PBEsol on HSE06 geometries gives the (Ga_Zr + Nb_Zr) complex in monoclinic zirconia (charge +1, spin 1/2, about C1 symmetry, nucleus: Nb with 7 O at 1.93 to 2.31 Å, part of the defect, 4.1 Å from the atom with the most spin) (remark: not checked against measurements; a lower, rearranged state exists) a ⁹³Nb quadrupole coupling constant e²Qq/h of -85.9 MHz.

PBEsol on HSE06 geometries gives the (Al_Hf + Nb_Hf) complex in baddeleyite-type hafnium oxide (charge -1, spin 1/2, about C1 symmetry, nucleus: Nb with 7 O at 2.02 to 2.25 Å, part of the defect and with the most spin) (remark: not checked against measurements) a ⁹³Nb quadrupole coupling constant e²Qq/h of 100 MHz.